Compound & Space group & System & Method & D(E) averaged from about 0.4 eV below to about 0.4 eV above EF [states/eV per atom] \\
\hline
Be6NiZn & #166 & Ga_Be (next to 10 Be, 1 Ni and 3 Zn), 1 in 24 & r²SCAN+rVV10 & 0.175 \\
Ca2RuIrSn4 & #38 & Sr_Ca (next to 3 Ir and 10 Sn), 1 in 8 & r2SCAN & 0.438 \\
Pt4PdCu4 & #139 & H_i⁰, 27-atom cell & r²SCAN+D3(BJ)-ATM+SOC & 0.637 \\
rock-salt ZrC & - & S_C, 1 in 16 & TM & 0.197 \\